DFT results

Sc₂InAlN₄ (C2/m), -0.8% uniaxial strain along [100]
functional: DFT (r2SCAN)
V/N: 10.9 A^3/atom